## the reaction MoHOCl3* + H* → MoOCl3* + H2* on Mo(110)
optB88-vdW//rev-vdW-DF2 results
remark: this method puts whole depositions too far uphill
reaction energy E_rxn, non-interacting separate adsorbates: 0.44 eV

## a-In–Ga–Zn–O with cation ratio In:Ga:Zn = 3:1:1, O atom (bonded to 3 In and 1 Zn; 2.94 Å from the defect) at interstitial H (charge -1; as H on metal; nearest metals Zn at 1.6 Å, Zn at 1.7 Å, In at 2.6 Å, In at 2.7 Å and In at 3.5 Å)
HSE06 on r2SCAN geometries results
remark: such values missed their lab check; a learned potential made the glass; usually not the lowest form at this charge; includes a lasting rearrangement of the glass
C_Q(¹⁷O): 2.67 MHz

## tetragonal SrTiO3(001) exposing a bare SrO surface plane, etch step CH2F2(g) → CH2F (on 1 O and 1 Sr) + F (on 2 Sr) (CH2F2 breaking its C-F bond), A = 1.21 nm² per surface cell
ωB97M-V//r2SCAN+rVV10 results
remark: not checked against measurements
reactant adsorption energy before reaction (negative means binding): -0.54 eV
energy of the product relative to the separated reactants: -2.33 eV

## (Y_Zr, V_O) defect pair at the 180° domain wall parallel to (010) in the polar orthorhombic Pca2₁ phase of ZrO2, X2^- mode keeps its sign across the DW, polar layers unshifted, q = +1, pair at (0, 0, 0) and (0.25, -0.25, 0.25) in the nonpolar reference cell, O_3c site, 1 pair/54 Å² of DW
r2SCAN on r2SCAN+rVV10 geometries results
remark: not checked against measurements; the defect's form is only metastable; the wall slides freely from some places; uncorrected for its images' field, which can attract the wall
defect binding energy at the domain wall, where positive values favor binding: 0.415 eV

## Li2 Ni12 P7 (space group P-6, No. 174), DFT-r2SCAN optimised crystal structure
HSE06 + Boltzmann transport with a constant mean free path results
remark: the same calculation in r2SCAN missed its lab check; a component's sign depends on the scattering that is assumed; so anisotropic that a polycrystal's value can lie far from the mean
ordinary RH (B ∥ a, B → 0, 295 K): 3.37 ×10⁻¹⁰ m³/C
weak-field ordinary Hall constant at 295 K for a c-axis field (positive if hole-like): 0.342 ×10⁻¹⁰ m³/C
direction-averaged ordinary low-field Hall coefficient RH at 295 K (negative for electrons): 2.36 ×10⁻¹⁰ m³/C

## a-InGaZnO4, O atom (bonded to 2 Ga and 1 Zn; 2.81 Å from the defect) at interstitial H (charge -1; as a hydroxyl; nearest metals Zn at 2.5 Å, Ga at 2.7 Å, Zn at 2.7 Å, In at 2.8 Å and Zn at 2.8 Å)
DFT-r2SCAN results
remark: not checked against measurements; a learned potential made the glass; metals trap two of the electrons, and in HSE06 such forms are almost never as stable as charge +1; includes a lasting rearrangement of the glass; without the cell's charged background, about 0.2 eV higher per unit of positive charge; with the core hole its sign may differ
O 1s binding energy shift without final-state effects, relative to the O average in the defect-free film: 0.69 eV
initial-state contribution to the O 1s binding energy shift, referenced to the same atom with no defect present: 0.23 eV

## one added water molecule (whole or as two hydroxyls) in amorphous In-Ga oxide (In:Ga = 1:2), at a site beside a void where it rests at charge 0 as two hydroxyls, with O bonded to Ga at 1.92 Å, Ga at 2.12 Å, In at 2.48 Å, and O bonded to Ga at 1.98 Å, Ga at 1.98 Å, Fermi level at the conduction band minimum, against water vapour
DFT-r2SCAN results
remark: a learned potential made the glass; not checked against measurements, and a related check on crystals missed; without dispersion; one site in one model
formation energy in charge state 0: -1.31 eV

## reaction Ru(CH3)Cp(CO)2(g) + 14 N2O(g) → Ru(s) + 8 CO2(g) + 4 H2(g) + 14 N2(g)
rev-vdW-DF2 results
remark: this method missed its lab check, putting depositions too far uphill
reaction energy (electronic): -32.50 eV
reaction free energy at 200 °C with each gas at 1 bar: -40.91 eV
reaction free energy at 300 °C with each gas at 1 bar: -42.40 eV
reaction free energy at 400 °C with each gas at 1 bar: -43.92 eV

## (2×2) phase of fcc-site O on Ir(111) at 1/4 ML coverage, O atom (in CO; bonded to C) of reacted Mo(CO)6 (split into C5MoO5 (on Ir and O) and CO (on Ir)), adsorbed at a surface density of 0.98 × 10¹⁴ per cm²
PBEsol ΔSCF on r2SCAN+rVV10 geometries results
remark: its lab check passed, but had no case like this; other products may be lower
Fermi-referenced O 1s XPS binding energy calibrated to a single measured peak: 530.37 eV

## dissociation of [MoO3(OH)]⁻ into [MoO4]²⁻ and H⁺ in water
LC-ωPBE-D3(BJ)/SMD//B3LYP-D4 with no outer waters and a literature proton hydration energy results
remark: the same calculation in ωB97M-V/SMD missed its lab check; the method's mean absolute error on like measurements is 4.1 log units
−log Ka at 25 °C: 11.8

## CuAl2 (copper dialuminide) (space group I4/mcm, No. 140), free-standing 1.98 nm thick (110) film, atomic layers: 19, termination: Al on Cu (both faces), unrelaxed first interlayer spacing: 0.77 Å, temperature: 300 K, current direction: [1-1-1]
PBEsol on rescaled r2SCAN geometries results
remark: not checked against measurements
conductance per unit width in the ballistic limit (Fermi energy shifted by -0.2 eV): 22.4 G₀/nm
conductance per unit width in the ballistic limit (Fermi energy shifted by -0.1 eV): 22.5 G₀/nm
conductance per unit width in the ballistic limit (Fermi energy shifted by +0.1 eV): 22.9 G₀/nm
conductance per unit width in the ballistic limit (Fermi energy shifted by +0.2 eV): 21.9 G₀/nm

## clean W(110), surface W atom (bonded to 10 W, and to N of the adsorbate; 0.1 Å above the adsorbate-free surface's top heavy atom) beside intact adsorbed pyridine, adsorbed at a surface density of 0.88 × 10¹⁴ per cm²
RPBE ΔSCF on r2SCAN+rVV10 geometries results
remark: its lab check passed, but had no case like this
Fermi-referenced W 4f7/2 XPS binding energy calibrated to a single measured peak: 31.44 eV
XPS chemical shift of W 4f7/2 from the substrate component: 0.05 eV

## surface reaction AlH(CH3)2* + CoCl2* ⟶ AlH(CH3)2Cl* + CoCl* on the Al/Co-terminated CoAl(110) slab
harmonic transition-state theory on rev-vdW-DF2 results
remark: this method missed its lab check on barriers; the program warned about an electronic state; close to its periodic image, so may depend on the cell's size; only an estimate, as no saddle converged; further bonds break past the saddle
log₁₀(k1/s⁻¹), forward step, per site with θ = 1 for each adsorbed reactant, T = 200 °C: 9.7
log₁₀(k1/s⁻¹), forward step, per site with θ = 1 for each adsorbed reactant, T = 300 °C: 10.0
log₁₀(k1/s⁻¹), forward step, per site with θ = 1 for each adsorbed reactant, T = 400 °C: 10.3
log10 of the reverse rate coefficient in s⁻¹ per surface site at 300 °C, for unit coverages of the reacting species: 9.9

## CH3NH2* dissociation to CH2NH2* + H* at the (0001) surface of cobalt
rev-vdW-DF2 results
C-H bond length in the transition state (breaking bond): 1.52 angstrom
transition-state imaginary-mode wavenumber with immobile slab atoms, sign dropped: 985 cm⁻¹
Q_ads^TS (Bader, net): -0.11 e
zero-point energy contribution to the forward activation barrier: -0.18 eV

## a free-standing (100) film of 6 cation layers cut from polar orthorhombic (Pca21) Hf0.5Zr0.5O2, polar axis c, Hf and Zr in alternate planes, in-plane lattice relaxed, with areas as cut, bare, faces named by its polarization as cut
r2SCAN+rVV10 results
remark: not checked against measurements
parent bulk phase energy with the monoclinic (P21/c) bulk set to zero: 38.7 meV per cation

## gaseous NiCl2⁺, doublet, cation of: nickel dichloride
ωB97X-D3(BJ) results
remark: a ground state's spin is unsure
Ni–Cl interatomic distance (central atom to ligand): 2.132 angstrom
bond angle ∠(Cl–Ni–Cl): 75 deg

## clean TiN(100), MoF6 adsorbed on a full inhibitor layer of butylphosphonic acid (bound by BuPO3H2 → PC4H10O3* + ½ H2; 5.6 per nm²), less one molecule per cell,, A = 1.78 nm², P = 10 Pa
transition-state theory on r2SCAN+rVV10 results
remark: not checked against measurements; it binds more strongly between the inhibitors; the adsorbed precursor is ionized, so this holds only at about one per cell; with estimated vibrations
log10 of the fractional coverage of physisorbed or chemisorbed intact molecules in equilibrium with the gas at 400 °C, not counting reactions: -0.2

## O_i in a-In-Ga-Zn-O (In:Ga:Zn = 3:2:1), at a site where it rests at charge 0 as a peroxide ion, with O bonded to In at 2.15 Å, Zn at 2.17 Å, In at 2.55 Å, and O bonded to Ga at 1.88 Å, Zn at 2.19 Å
HISS results
remark: a learned potential made the glass; not checked against measurements, and a related check on crystals missed; a single hole may be bound too weakly; one site in one model
(0/-) charge transition level below the CBM: 0.90 eV
(-/2-) charge transition level below the CBM: 1.56 eV
(0/-) charge transition level above the VBM: 2.41 eV
(-/2-) charge transition level above the VBM: 1.75 eV

## freestanding β-phase ZrNCl monolayer with one Zr atom replaced by N
dielectric-dependent range-separated hybrid r2SCAN results
most stable charge state for EF at midgap: 1 e
most positive thermodynamically stable charge: 1 e
q_min (stable charge states): -2 e

## a-In–Ga–Zn–O with cation ratio In:Ga:Zn = 2:1:2, O atom (bonded to 2 In and 2 Zn at 1.95 to 2.31 Å), defect-free quenched configuration #4
HSE06 on r2SCAN geometries results
remark: such values missed their lab check; a learned potential made the glass
C_Q(¹⁷O): 3.53 MHz

## clean Ti(0001), etch step CH3F(g) → CH3 (on 3 Ti) + F (on 3 Ti) (CH3F breaking its C-F bond), A = 1.19 nm² per surface cell
r2SCAN+rVV10 results
remark: r2SCAN+rVV10's magnetism here may be an artefact
zero-point energy correction to the activation barrier, relative to the adsorbed state: -0.08 eV
difference in zero-point vibrational energy between the transition state and the separated reactants: -0.05 eV
zero-point correction to the adsorption energy before reaction: 0.03 eV
change in zero-point energy from the separated reactants to the product: -0.08 eV

## amorphous gallium zinc oxide (Ga:Zn = 1:1 in atomic ratio) with interstitial fluorine, site of a three-coordinate fluoride anion at charge -1, F bound to two Zn atoms at 1.97 and 2.43 Å and one Ga at 2.05 Å, Fermi energy at the conduction band edge, with respect to ½F2
DFT-r2SCAN results
remark: a learned potential made the glass; not checked against measurements; one site in one model
formation energy in charge state -1: -3.47 eV

## an isolated pair of neutral Cl and Ba atoms, lowest electronic state found, relative to the separate atoms
scalar-relativistic r2SCAN results
remark: not checked against measurements
interaction energy at a separation of 0.6 Å: 957.0 eV
interaction energy at a separation of 0.7 Å: 578.6 eV
interaction energy at a separation of 0.8 Å: 375.7 eV
interaction energy at a separation of 0.9 Å: 254.3 eV
interaction energy at a separation of 1 Å: 175.2 eV
interaction energy at a separation of 1.1 Å: 121.1 eV

## bare Ru(0001) versus amorphous SiO2 with 4.1 Si-CH3 per nm², initial uptake of tricarbonyl(trimethylenemethane)ruthenium after the inhibitor aniline (100 Pa; a layer with a one-molecule gap in each cell wherever it stays), precursor at 10 Pa
transition-state theory on r2SCAN+rVV10 (no better than guessing on published processes) results
remark: this method missed its lab check on sticking probabilities; first steps on ideal surfaces, not a film's selectivity; one patch of a glass that a learned potential made; the slab may have a lower form; this approach missed its lab check on selectivity; uptake on Ru(0001) may be too high; uptake on methylated SiO2 is rough
log10 of the uptake rate on Ru(0001) over that on methylated SiO2 (150 °C): 19.5
log10 of the uptake rate on Ru(0001) over that on methylated SiO2 (250 °C): 16.2
log10 of the uptake rate on Ru(0001) over that on methylated SiO2 (350 °C): 13.9